α-In2Se3 homobilayer (both tetrahedrally coordinated sides at the interface) switching from AcBbA BcCaB to AcBbA CaAbC by interlayer sliding, under a vertical pressure of 1 GPa, sites lettered from the bottom, anions in capitals / optB86b-vdW (remark: not checked against measurements; a layer's own planes slip at some shifts, so it may keep its form only by symmetry; sensitive to the choice of valence shells) / τ_max for interlayer sliding: 510 MPa